Computed values

We ran ωB97M-V/SMD//B3LYP-D4 on the aqueous oxidation of the Si-C bond of Si(OSiH3)(OH)2-CH3 (a cluster model of a low-k organosilicate) by HO2⁻ (3 further explicit waters, etchant at 1 mol/L, multistep oxidation) (remark: this method missed its lab check; probably too high, as this functional overestimates saddles with a long O-O bond) and found that its electronic energy of the second transition state relative to the separated reactants (C-O forms, Si-C breaks, O-O breaks and H transfer) is 51.9 kJ/mol.
We ran r2SCAN on an extra Ca atom in phosphosilicate glass with one P to eight Si (charge +2, Fermi level at mid-gap, mean over cells' lowest sites) (remark: not checked against measurements; the glass is a bond-switching model) and found that its solution energy (against bulk Ca) is -2.44 eV and its solution energy (against a free Ca atom) is -4.54 eV.
We ran harmonic transition-state theory on RPBE//rev-vdW-DF2 on the reaction Al(iPr-amd)(CH3)* → Al(CH3)* + iPr-amd* on Al/Cu-terminated θ-CuAl2(101) (iPr-amd: N,N'-diisopropylacetamidinate) (remark: the surface itself rearranges) and found that its log10 of the forward rate constant in s⁻¹ (200 °C) is -3.5, its log10 of the forward rate constant in s⁻¹ (300 °C) is -0.8, its log10 of the forward rate constant in s⁻¹ (400 °C) is 1.1 and its log10 of the backward rate constant in s⁻¹ (300 °C, per site at unit coverages) is 0.5.
We ran r2SCAN on an O atom (bonded to 2 In and 2 Ga; 3.48 Å from the defect) at interstitial H (charge -1; as a hydroxyl; nearest metals Ga at 2.5 Å, Ga at 2.5 Å, Ga at 2.8 Å, In at 2.8 Å and In at 3.0 Å) in amorphous indium gallium zinc oxide with an atomic ratio of In:Ga:Zn = 1:2:1 (remark: not checked against measurements; a learned potential made the glass; it may ionize in a larger cell; metals trap two of the electrons, and in HSE06 such forms are almost never as stable as charge +1; includes a lasting rearrangement of the glass; without the cell's charged background, about 0.2 eV higher per unit of positive charge; with the core hole its sign may differ) and found that its initial-state O 1s binding-energy shift (relative to its element's mean in the defect-free film) is -0.32 eV and its initial-state O 1s binding-energy shift (relative to the same atom without the defect) is 0.09 eV.
We ran DD-PBE0 on HSE06 geometries on S_O–Sr_Hf in baddeleyite-type hafnium(IV) oxide (charge +1, spin 1/2, on the O site with 3 Hf at a mean 2.08 Å, about C1 symmetry, nucleus: S with 2 O at 1.66 to 2.03 Å, 3 Hf at 2.49 to 3.31 Å and 1 Sr at 2.74 Å, part of the defect and with the most spin) (remark: this charge is never the stable one; the isotropic part lacks core polarization) and found that its isotropic ³³S hyperfine coupling a is 204 MHz and its axial ³³S hyperfine coupling b (A∥ = a + 2b) is 51.3 MHz.
We ran r2SCAN+rVV10 on W(CO)6 on the (101) face of fluorinated anatase TiO2 with 5.2 terminal F and 5.2 bridging F per nm² (adsorbed without dissociation, 0.86/nm²) (remark: the gap nearly closes, so it's sensitive to the cell and method) and found that its net Bader charge on the adsorbate is 0.03 e and its vacuum level shift on adsorption is -0.18 eV.
When MoO2Cl2* → MoO2Cl* + Cl* on Si-terminated Mo3Si(110) with 7.4 Cl nm⁻² preadsorbed (surface cell area 1.35 nm²) is calculated with optB88-vdW//rev-vdW-DF2 (remark: the same calculation in rev-vdW-DF2 missed its lab check on clean surfaces' barriers; the layer rearranges into a higher form than its reference, and a lower one may exist; the barrier may be too high, as the path starts above the reactants' lowest state; the saddle is mainly another motion than the bond's breaking), the activation barrier from the adsorbed reactant is 1.50 eV.
When the fourth transition state in the aqueous cleavage of the Y-O bond of YF2(H2O)-OY(OH)2(H2O) (a cluster model of Y2O3) by H2O2 (keeping its O-O bond) (3 further explicit waters, etchant at 1 mol/L, a path on which the metal first binds the new group; at this point: Y-O breaks) is calculated with ωB97M-V/SMD//B3LYP-D4, the Y-O Wiberg bond order (bond to the leaving group) is 0.11, the intrinsic atomic orbital charge on the central Y is 1.45 e and the intrinsic atomic orbital charge on the leaving O is -0.86 e.
We ran LAK on r2SCAN geometries on an O atom (neighbours Zn at 2.02 Å (which has 4 O), In at 2.12 Å (5 O), Zn at 2.16 Å (5 O), In at 2.19 Å (4 O); 2.85 Å from the defect) at an O vacancy (charge 0; the missing O was bonded to 2 In and 1 Zn; nearest metals Zn at 1.6 Å, In at 1.7 Å, In at 1.8 Å, In at 3.3 Å and Zn at 3.6 Å) in amorphous In-Zn oxide (In:Zn = 1:2) (remark: such values missed their lab check; a learned potential made the glass) and found that its quadrupole coupling C_Q of ¹⁷O is 2.97 MHz and its field-gradient asymmetry η is 0.15.
When the aqueous cleavage of the Si-O bond of Si(OH)3-OSn(OH)3 (a cluster model of a silicate of Sn) by water (3 further explicit waters, in pure water, associative path) is calculated with r2SCAN-D4/SMD//B3LYP-D4 (remark: this method missed its lab check; includes the metal's uptake of water; the metal may hold too few waters; forms with a further bridge, which can be much lower, were left out), the Gibbs energy of the first intermediate relative to the separated reactants (adduct, 25 °C) is 10.4 kJ/mol, the Gibbs energy of the second transition state relative to the separated reactants (H transfer, 25 °C) is 3.1 kJ/mol, the Gibbs energy of the second intermediate relative to the separated reactants (adduct, 25 °C) is -6.4 kJ/mol and the Gibbs energy of the third transition state relative to the separated reactants (Si-O breaks, 25 °C) is 1.1 kJ/mol.
We ran r2SCAN+rVV10//rev-vdW-DF2 on Rh(acac)(CO)2 adsorbed on the (211) surface of Rh precovered by Si at 4.5 per nm² (1.78 nm² cell, acac: acetylacetonate) (remark: the same calculation in rev-vdW-DF2 missed its lab check on clean surfaces; an adsorbed state may be short-lived; the slab's lower magnetic state isn't used) and found that its change in adsorption energy from the clean surface (positive if weaker) is 0.44 eV.
We ran HSE06 ΔSCF on a Si atom (bonded to 3 O at 1.62 to 1.63 Å and 1 Si at 2.55 Å; 1.3 Å from the defect's centre; 5.3 Å into the amorphous SiO2 from the other interface) at an O vacancy (charge 0; 5.5 Å into the amorphous SiO2 from the interface) in a stack of SiO2 on Si(110) (remark: atoms' shifts narrowly missed their lab check; one small model of the interface; the frozen core made Si's shifts 12% too large in test molecules; includes this model's interface dipole) and found that its core-level Si 2p binding-energy shift (relative to the mean line inside the Si without the defect) is 3.50 eV.
We ran HSE06-D3(BJ)//r2SCAN+rVV10 with a ωB97M-V cluster correction on the etch step (*Ge)(*GeH)2Ge(OH) + HF(g) → (*Ge)(*GeH)GeF(OH) + *GeH2 (HF breaking the Ge-Ge chain bond) on Ge(110):H (1 H per top Ge) (1.36 nm² surface cell) (remark: not checked against measurements) and found that its adsorption energy before reaction (negative if bound) is -0.51 eV and its reaction energy (from the separated reactants to the product) is 0.45 eV.
We ran optB88-vdW//rev-vdW-DF2 on CHOH on Ru(10-15) in the presence of preadsorbed Cp (1.8 × 10¹⁴ cm⁻²) (surface cell area 1.69 nm²) (remark: the same calculation in rev-vdW-DF2 missed its lab check on clean surfaces) and found that its formation energy (against CH4(g), H2O(g) and H2(g)) is 0.78 eV.
When Zr_Al in aluminium nitride (charge 0, spin 1/2, about Cs symmetry, nucleus: N with 3 Al at 1.85 to 1.87 Å and 1 Zr at 2.13 Å, 2.13 Å from the atom with the most spin) is calculated with PBEsol on HSE06 geometries (remark: the sign means little, as η is near 1), the quadrupole coupling eQVzz/h of ¹⁴N is 0.51 MHz.
We ran r2SCAN on B at the coincidence boundary between Ir (111) and hexagonal wurtzite AlN (000-1) terminated by N (solute at the most open of the Ir sites, 0.77 nm² of interface per solute, matching 4:3 surface unit cells, rotated 30°, AlN at 1% and 1% strain) (remark: not checked against measurements; an idealized interface, with no sites tried inside the AlN; the solute relaxes over 1 Å off that site) and found that its segregation energy from an interstitial site in bulk Ir (negative if bound) is -1.25 eV.